Computed values

orthorhombic nickel rhodium germanide (NiRhGe2) (Pmn21) by DFT-r2SCAN → interband ε2 (0.5 eV) 11, interband ε2 (0.75 eV) 14, interband ε2 (1 eV) 25, interband ε2 (1.25 eV) 27, interband ε2 (1.5 eV) 24, interband ε2 (2 eV) 23
HfPt2Cu (I4/mmm) by DFT-r2SCAN → interband ε2 (0.5 eV) 1.3, interband ε2 (0.75 eV) 2.5, interband ε2 (1 eV) 4.0, interband ε2 (1.25 eV) 18, interband ε2 (1.5 eV) 25, interband ε2 (2 eV) 21
tetragonal Ti2MnCoIr2Ga2 (P-4m2) by DFT-r2SCAN → interband ε2 (3 eV) 25, interband ε2 (5 eV) 13
tetragonal La2Rh4PdSn3 intermetallic (P-4m2) by DFT-r2SCAN → interband ε2 (0.5 eV) 54, interband ε2 (0.75 eV) 52, interband ε2 (1 eV) 41, interband ε2 (1.25 eV) 31, interband ε2 (1.5 eV) 26, interband ε2 (2 eV) 17
Hf2RhGa2 (C2/m) by DFT-r2SCAN → interband ε2 (0.5 eV) 59, interband ε2 (0.75 eV) 56, interband ε2 (1 eV) 42, interband ε2 (1.25 eV) 31, interband ε2 (1.5 eV) 27, interband ε2 (2 eV) 17
tetragonal manganese nickel palladium nitride (MnNi2PdN) (P4/mmm) by DFT-r2SCAN → interband ε2 (0.5 eV) 38, interband ε2 (0.75 eV) 28, interband ε2 (1 eV) 24, interband ε2 (1.25 eV) 19, interband ε2 (1.5 eV) 21, interband ε2 (2 eV) 15
orthorhombic Y2ScRuGa3Ge2 (Amm2) by DFT-r2SCAN → interband ε2 (0.5 eV) 16, interband ε2 (0.75 eV) 17, interband ε2 (1 eV) 20, interband ε2 (1.25 eV) 19, interband ε2 (1.5 eV) 21, interband ε2 (2 eV) 18
monoclinic La3CoAg intermetallic (C2/m) by DFT-r2SCAN → interband ε2 (0.5 eV) 86, interband ε2 (0.75 eV) 61, interband ε2 (1 eV) 44, interband ε2 (1.25 eV) 34, interband ε2 (1.5 eV) 30, interband ε2 (2 eV) 21
trigonal Ca2MgAg3 intermetallic (P-3m1) by DFT-r2SCAN → interband ε2 (0.5 eV) 115, interband ε2 (0.75 eV) 52, interband ε2 (1 eV) 30, interband ε2 (1.25 eV) 19, interband ε2 (1.5 eV) 11, interband ε2 (2 eV) 4.7
cubic iron gallium silicide (Fe2GaSi) (Pm-3m) by DFT-r2SCAN → interband ε2 (3 eV) 16, interband ε2 (5 eV) 7.5
LaHf2Rh2 (I4/mmm) by DFT-r2SCAN → interband ε2 (0.5 eV) 53, interband ε2 (0.75 eV) 30, interband ε2 (1 eV) 27, interband ε2 (1.25 eV) 24, interband ε2 (1.5 eV) 25, interband ε2 (2 eV) 20
monoclinic Hf3Cu2Al4 intermetallic (C2/m) by DFT-r2SCAN → interband ε2 (3 eV) 14, interband ε2 (5 eV) 12
Ca2AgAu3Al4 (P-4m2) by DFT-r2SCAN → interband ε2 (0.5 eV) 105, interband ε2 (0.75 eV) 70, interband ε2 (1 eV) 36, interband ε2 (1.25 eV) 21, interband ε2 (1.5 eV) 17, interband ε2 (2 eV) 11
orthorhombic Sr2Zn2Sn3 intermetallic (Cmcm) by DFT-r2SCAN → interband ε2 (3 eV) 14, interband ε2 (5 eV) 4.8
orthorhombic CuAuZn5 intermetallic (Imma) by DFT-r2SCAN → interband ε2 (0.5 eV) 61, interband ε2 (0.75 eV) 38, interband ε2 (1 eV) 38, interband ε2 (1.25 eV) 32, interband ε2 (1.5 eV) 35, interband ε2 (2 eV) 29
monoclinic BaPd2In2 intermetallic (C2/m) by DFT-r2SCAN → interband ε2 (0.5 eV) 60, interband ε2 (0.75 eV) 39, interband ε2 (1 eV) 24, interband ε2 (1.25 eV) 21, interband ε2 (1.5 eV) 22, interband ε2 (2 eV) 12
ZnSi2P3 (Imm2) by DFT-r2SCAN → interband ε2 (0.5 eV) 2.1, interband ε2 (0.75 eV) 0.81, interband ε2 (1 eV) 1.4, interband ε2 (1.25 eV) 0.68, interband ε2 (1.5 eV) 0.46, interband ε2 (2 eV) 2.4
hexagonal Sr2Mg6Sn3 intermetallic (P-62m) by DFT-r2SCAN → interband ε2 (3 eV) 18, interband ε2 (5 eV) 3.4
BaLaIr4Ge4 (P4/mmm) by DFT-r2SCAN → interband ε2 (0.5 eV) 14, interband ε2 (0.75 eV) 14, interband ε2 (1 eV) 17, interband ε2 (1.25 eV) 18, interband ε2 (1.5 eV) 20, interband ε2 (2 eV) 14
Ti4Ga2AlGe5 (I-4m2) by DFT-r2SCAN → interband ε2 (3 eV) 19, interband ε2 (5 eV) 16
tetragonal strontium nickel zinc germanide (Sr2Ni3ZnGe4) (P-4m2) by DFT-r2SCAN → interband ε2 (0.5 eV) 57, interband ε2 (0.75 eV) 38, interband ε2 (1 eV) 30, interband ε2 (1.25 eV) 20, interband ε2 (1.5 eV) 15, interband ε2 (2 eV) 9.6
cubic yttrium magnesium selenide (Y6MgSe8) (Fm-3m) by r²SCAN+rVV10 → interband ε2 (0.5 eV) 1.2, interband ε2 (0.75 eV) 0.56, interband ε2 (1 eV) 0.48, interband ε2 (1.25 eV) 1.5, interband ε2 (1.5 eV) 3.8, interband ε2 (2 eV) 1.6
ScV6Sn6 (P6/mmm) by DFT-r2SCAN → interband ε2 (0.5 eV) 76, interband ε2 (0.75 eV) 45, interband ε2 (1 eV) 38, interband ε2 (1.25 eV) 29, interband ε2 (1.5 eV) 22, interband ε2 (2 eV) 17
orthorhombic SrLaIn2 intermetallic (Pmmm) by DFT-r2SCAN → interband ε2 (0.5 eV) 37, interband ε2 (0.75 eV) 46, interband ε2 (1 eV) 38, interband ε2 (1.25 eV) 29, interband ε2 (1.5 eV) 22, interband ε2 (2 eV) 18
hexagonal scandium nickel copper boride (ScNi3CuB) (P6/mmm) by DFT-r2SCAN → interband ε2 (0.5 eV) 73, interband ε2 (0.75 eV) 49, interband ε2 (1 eV) 44, interband ε2 (1.25 eV) 34, interband ε2 (1.5 eV) 28, interband ε2 (2 eV) 15
tetragonal ZrBi2 intermetallic (I4/mcm) by r²SCAN+rVV10 → interband ε2 (3 eV) 21, interband ε2 (5 eV) 9.9
orthorhombic Ca2IrCuAl intermetallic (Imm2) by DFT-r2SCAN → interband ε2 (0.5 eV) 76, interband ε2 (0.75 eV) 38, interband ε2 (1 eV) 22, interband ε2 (1.25 eV) 13, interband ε2 (1.5 eV) 9.2, interband ε2 (2 eV) 12
monoclinic In8Bi3 intermetallic (C2/m) by r²SCAN+rVV10 → interband ε2 (0.5 eV) 159, interband ε2 (0.75 eV) 79, interband ε2 (1 eV) 48, interband ε2 (1.25 eV) 41, interband ε2 (1.5 eV) 39, interband ε2 (2 eV) 28
orthorhombic lanthanum ruthenium boride (LaRuB4) (Pbam) by DFT-r2SCAN → interband ε2 (0.5 eV) 20, interband ε2 (0.75 eV) 16, interband ε2 (1 eV) 15, interband ε2 (1.25 eV) 15, interband ε2 (1.5 eV) 13, interband ε2 (2 eV) 15
tetragonal ScTi2Ta intermetallic (P4/mmm) by DFT-r2SCAN → interband ε2 (3 eV) 14, interband ε2 (5 eV) 9.8
orthorhombic Sc6RhCu5 intermetallic (Cmmm) by DFT-r2SCAN → interband ε2 (3 eV) 8.2, interband ε2 (5 eV) 9.4
orthorhombic gold antimonide (Au7Sb3) (Immm) by DFT-r2SCAN → interband ε2 (0.5 eV) 115, interband ε2 (0.75 eV) 79, interband ε2 (1 eV) 63, interband ε2 (1.25 eV) 50, interband ε2 (1.5 eV) 34, interband ε2 (2 eV) 20